DFT results

r2SCAN meta-GGA run on Ga4LaPd6(10-10) slab (P-6m2), 2 Pd termination above Ga, Ga, 2 Pd and Pd and, on the other side, La termination above Pd finished: surface energy γ̄ (mean of top and bottom surfaces) = 1.43 J/m2, mean tensile surface stress averaged over in-plane directions = 1.0 N/m
r2SCAN meta-GGA run on AgCaP(10-10) slab (P-62m), AgCaP termination above Ag and, on the other side, Ag termination above P finished: surface energy γ̄ (mean of top and bottom surfaces) = 1.10 J/m2, mean tensile surface stress averaged over in-plane directions = 0.1 N/m
r2SCAN meta-GGA run on N3ScZr2(0001) slab (P-3m1), Sc termination above N and, on the other side, N termination above Zr, N and Zr finished: surface energy γ̄ (mean of top and bottom surfaces) = 3.03 J/m2, mean tensile surface stress averaged over in-plane directions = -4.1 N/m
r2SCAN meta-GGA run on B6Rh8Sr3(1 1 1) slab (Fmmm), half a plane of Rh termination above Sr and, on the other side, half a plane of Rh termination above B and Sr finished: surface energy γ̄ (mean of top and bottom surfaces) = 1.70 J/m2, mean tensile surface stress averaged over in-plane directions = 1.6 N/m
r2SCAN+U run on tetragonal spinel MgMn2O4(0 0 1) slab, half a plane of Mg termination above Mn2O4 finished: surface energy γ̄ (mean of top and bottom surfaces) = 0.85 J/m2, occupied surface-state level above the bulk VBM = 0.29 eV, mean tensile surface stress averaged over in-plane directions = 1.3 N/m
r2SCAN meta-GGA run on cristobalite-like BO4P(1 1 2) slab, half a plane of O termination above 2 O and BP and, on the other side, half a plane of O termination above BP finished: surface energy γ̄ (mean of top and bottom surfaces) = 0.90 J/m2, occupied surface-state level above the bulk VBM = 1.71 eV, mean tensile surface stress averaged over in-plane directions = 0.0 N/m
r2SCAN+rVV10 run on S2Sb(0 0 1) slab (C2/m), S termination above Sb finished: surface energy γ̄ (mean of top and bottom surfaces) = 0.21 J/m2, E_cleav = 26.0 meV Å⁻², mean tensile surface stress averaged over in-plane directions = 0.4 N/m
r2SCAN meta-GGA run on Hf2Al4C5 (R-3m), (10-11) surface, ending in Al over C, Al, C and Al and, on the other side, ending in C over Hf finished: surface energy γ̄ (mean of top and bottom surfaces) = 3.00 J/m2, mean tensile surface stress averaged over in-plane directions = -0.9 N/m
r2SCAN+rVV10 run on Cd2Se3TeZn2(1 1 -1) slab (C2), Se termination above CdZn and, on the other side, ZnSe termination above CdSe finished: surface energy γ̄ (mean of top and bottom surfaces) = 0.47 J/m2, mean tensile surface stress averaged over in-plane directions = 0.3 N/m
r2SCAN meta-GGA run on CuLa2RhZn4(0 0 1) slab (Amm2), half a plane of La termination above La, 2 Zn and Rh and, on the other side, half a plane of La termination above 2 Zn and Cu finished: surface energy γ̄ (mean of top and bottom surfaces) = 1.10 J/m2, mean tensile surface stress averaged over in-plane directions = 1.0 N/m
r2SCAN meta-GGA run on CuInS4Ti(0 0 1) slab (Imma), 2 S termination above 2 In and, on the other side, Cu termination above Ti2S4 finished: surface energy γ̄ (mean of top and bottom surfaces) = 0.53 J/m2, mean tensile surface stress averaged over in-plane directions = 0.6 N/m
r2SCAN meta-GGA run on TiFeIrIn (F-43m), (111) surface, ending in half a plane of Fe over In and, on the other side, ending in half a plane of Fe over Ti finished: surface energy γ̄ (mean of top and bottom surfaces) = 1.76 J/m2, mean tensile surface stress averaged over in-plane directions = 1.6 N/m
r2SCAN meta-GGA run on Ti5Mn4Fe (P4/mmm), (001) surface, ending in Ti over Mn, Ti, Mn and Ti and, on the other side, ending in Mn over Ti, Mn, Ti and Fe finished: surface energy γ̄ (mean of top and bottom surfaces) = 1.68 J/m2, mean tensile surface stress averaged over in-plane directions = 2.2 N/m
r2SCAN meta-GGA run on PdS4U2(1 2 1) slab (Fdd2), U termination above 3 S and, on the other side, S termination above Pd2US finished: surface energy γ̄ (mean of top and bottom surfaces) = 0.77 J/m2, mean tensile surface stress averaged over in-plane directions = 0.9 N/m
r2SCAN+rVV10 run on Bi2La4Sn(1 1 0) slab (I-42d), half a plane of Sn termination above La finished: surface energy γ̄ (mean of top and bottom surfaces) = 1.01 J/m2, mean tensile surface stress averaged over in-plane directions = 0.3 N/m
r2SCAN+rVV10 run on Cd3HgTe4(1 1 0) slab (P-43m), Cd2Te2 termination above HgCdTe2 and, on the other side, HgCdTe2 termination above Cd2Te2 finished: surface energy γ̄ (mean of top and bottom surfaces) = 0.34 J/m2, mean tensile surface stress averaged over in-plane directions = 0.3 N/m
r2SCAN+rVV10 run on Bi4(P2Se6)3 (P-1), (010) surface, ending in Se over Se, Se and Se and, on the other side, ending in Se over P and Se finished: surface energy γ̄ (mean of top and bottom surfaces) = 0.42 J/m2, mean tensile surface stress averaged over in-plane directions = 0.0 N/m
r2SCAN+rVV10 run on AsIn2P(1 0 1) slab (I-42d), half a plane of As termination above In finished: surface energy γ̄ (mean of top and bottom surfaces) = 0.97 J/m2, mean tensile surface stress averaged over in-plane directions = 1.3 N/m
r2SCAN+rVV10 run on HgCdSeS (R3m), (01-18) surface, ending in CdS (out of HgCdSeS) over HgCdSeS and, on the other side, ending in HgSe (out of HgCdSeS) over HgCdSeS finished: surface energy γ̄ (mean of top and bottom surfaces) = 0.47 J/m2, mean tensile surface stress averaged over in-plane directions = 0.2 N/m
r2SCAN meta-GGA run on IrRh3Sb4Sr2(1 0 1) slab (P-4m2), half a plane of Sr termination above IrSb and, on the other side, half a plane of Sr termination above RhSb finished: surface energy γ̄ (mean of top and bottom surfaces) = 0.86 J/m2, mean tensile surface stress averaged over in-plane directions = 1.0 N/m
r2SCAN meta-GGA run on filled skutterudite BaGe12Pt4(2 1 1) slab, Ge termination above Ge and BaPt2 and, on the other side, Ge termination above Ge and Ge finished: surface energy γ̄ (mean of top and bottom surfaces) = 1.07 J/m2, mean tensile surface stress averaged over in-plane directions = -0.5 N/m
r2SCAN meta-GGA run on Ga7InSr2(0 0 1) slab (P-4m2), half a plane of Sr termination above Ga and 2 Ga and, on the other side, half a plane of Sr termination above Ga and InGa finished: surface energy γ̄ (mean of top and bottom surfaces) = 0.96 J/m2, mean tensile surface stress averaged over in-plane directions = 1.1 N/m
r2SCAN meta-GGA run on As7Ga8N(1 0 0) slab (F-43m), 2 Ga termination above As3N and, on the other side, 2 Ga termination above 4 As finished: surface energy γ̄ (mean of top and bottom surfaces) = 0.98 J/m2, mean tensile surface stress averaged over in-plane directions = 0.3 N/m
r2SCAN meta-GGA run on AuCu3-type In3U(1 0 0) slab, 2 In termination above UIn and, on the other side, UIn termination above 2 In finished: surface energy γ̄ (mean of top and bottom surfaces) = 1.03 J/m2, mean tensile surface stress averaged over in-plane directions = 1.2 N/m